1. Sc5PdGe4 (P4/mmm): PET-OMat-S (machine-learned potential) volume 18.9 Å³ per atom
2. Mo2Co (I4/mcm): HSE06 bulk modulus 293 GPa